Calculated properties

We ran DFT (r2SCAN) on hexagonal Co₃GaGe₂ in P6/mmm, No. 191 and found that its formation energy is -0.12 eV per atom.
When monoclinic Hg₂As₃I in C2/c, No. 15 is calculated with r²SCAN+rVV10, the formation energy is -0.13 eV per atom.
When trigonal RbCrCl₃ in P3₁21, No. 152 is calculated with PBE+U, the formation energy is -1.73 eV per atom.
When rhombohedral Rb₂Sn(CO₃)₂ in R3̄m, No. 166 is calculated with DFT (r2SCAN), the formation energy is -1.63 eV per atom.
We ran DFT (r2SCAN) on triclinic Li₇Cr₂Mn₄P₆ in P1, No. 1 and found that its formation energy is -0.68 eV per atom.
When orthorhombic GaSCl in Pmn2₁, No. 31 is calculated with DFT (PBE), the formation energy is -0.91 eV per atom.
When rhombohedral Pt₃Au in R3̄m, No. 166 is calculated with DFT (r2SCAN), the formation energy is 0.03 eV per atom.
When tetragonal NbWReC in P4/nmm, No. 129 is calculated with DFT (r2SCAN), the formation energy is -0.37 eV per atom.
We ran DFT (r2SCAN) on orthorhombic perovskite CaCoO₃ in Pnma, No. 62 and found that its formation energy is -1.96 eV per atom.
When Ta5In in P4/mmm is calculated with DFT (PBE), the formation energy is 0.04 eV per atom.
We ran DFT (r2SCAN) on monoclinic CdAs₂P₂ in P2₁/c, No. 14 and found that its formation energy is -0.07 eV per atom.
We ran DFT (r2SCAN) on orthorhombic LuVO₃ in Pnma, No. 62 and found that its formation energy is -3.27 eV per atom.
When cubic SrTl in Pm3̄m, No. 221 is calculated with DFT (r2SCAN), the formation energy is -0.52 eV per atom.
We ran r²SCAN+rVV10 on PbHgF6 in R-3 and found that its formation energy is -1.93 eV per atom.
When monoclinic Cs₂CoO₂ in C2/m, No. 12 is calculated with r²SCAN+rVV10, the formation energy is -1.27 eV per atom.
When monoclinic ZrAs₂SeS₄ in C2, No. 5 (nonmagnetic calculation) is calculated with vdW-DF-cx, the formation energy is -0.65 eV per atom.
When trigonal As₃SeCl in P31m, No. 157 is calculated with r²SCAN+D4, the formation energy is -0.26 eV per atom.
We ran DFT (r2SCAN) on orthorhombic NiMnS₂ in Pmma, No. 51 and found that its formation energy is -0.76 eV per atom.
When BaSrMn2P4 in Amm2 is calculated with DFT (r2SCAN), the formation energy is -0.99 eV per atom.
In the lab, Rb2O (Fm-3m) shows a formation enthalpy of -78.9 kcal/mol (marked doubtful in source). We ran hybrid DFT (HSE06) on antifluorite rubidium oxide and found that its formation energy is -0.85 eV per atom.
When Li2FeCrO4 in I-4m2 is calculated with r²SCAN+U, the formation energy is -2.16 eV per atom.
When monoclinic Sc₂Sn₃I₈Br₄ in C2/m, No. 12 is calculated with r²SCAN+rVV10, the formation energy is -1.07 eV per atom.
We ran r²SCANh on SrAl2Ge2 in P-3m1 and found that its formation energy is -0.50 eV per atom.
We ran r²SCAN+rVV10 on Lu3ZnP3S in R3m and found that its formation energy is -1.60 eV per atom.